First-principles data

Formula & Symmetry & System & Theory & Remark & Result \\
\hline
Cs2LiCrF6 & P-3m1 & - & r2SCAN & - & largest single-site spin moment (m$_{max}$) 2.860 Bohr magnetons \\
AuCoSn2 & Pmma & - & PET-OMat-S (machine-learned potential) & without LO-TO splitting & maximum zone-center phonon frequency (no LO-TO splitting) 243 cm⁻¹ \\
gadolinium copper oxide (Gd$_{2}$CuO$_{4}$) & I4/mmm, #139 & -0.5% uniaxial strain along [110] & PBEsol & - & largest single-site spin moment (m$_{max}$) 6.772 Bohr magnetons; strain energy 0.367 meV atom⁻¹; tension-positive uniaxial stress -1.599 GPa \\
yttrium scandium indium nitride (YSc$_{2}$InN$_{4}$) & R3m, #160 & -0.75% biaxial strain in the (0001) plane & PBE & - & strain energy 1.910 meV atom⁻¹; average in-plane normal stress (+ tensile, − compressive) -3.080 GPa \\
strontium iron titanium oxide (SrFe$_{3}$Ti$_{4}$O$_{12}$) & Im$\bar{3}$, #204 & - & PBE+U & - & volume per atom 10.9 Å³ per atom \\
ordered Ga$_{0.75}$Al$_{0.25}$As & Pmm2, #25 & +2% uniaxial strain along [100] & PBEsol & - & strain energy 2.954 meV atom⁻¹; tension-positive uniaxial stress 2.116 GPa \\
rhombohedral NaAsF$_{6}$ & R$\bar{3}$, #148 & - & LDA & - & E$_{form}$ -2.64 eV per atom \\
ordered In$_{0.5}$Al$_{0.5}$P$_{0.5}$As$_{0.5}$ & P3m1, #156 & +1% biaxial strain in the (0001) plane, other dimensions held & GFN1-xTB (tight binding) & - & lowest zone-center optical phonon frequency (negative if imaginary) 25.34 cm⁻¹ \\
Zr7NbN8 & C2/m & on the lattice of Ti7NbN8 & rSCAN & - & density of states within about 0.4 eV of the Fermi energy 0.271 states/eV per atom \\
platinum boride (Pt$_{4}$B$_{3}$) & C2/c, #15 & - & PBE & - & density of states within about 0.4 eV of the Fermi energy 0.227 states/eV per atom \\
TaSiC$_{2}$ & P3m1, #156 & -4.5% uniaxial strain along [11-20], other dimensions held & PBEsol & - & density of states within about 0.4 eV of the Fermi energy 0.351 states/eV per atom \\
Sn4SSe7 & Pm & - & PBE+D3(BJ) & doubtful & effective mass of electrons 0.27 m_e \\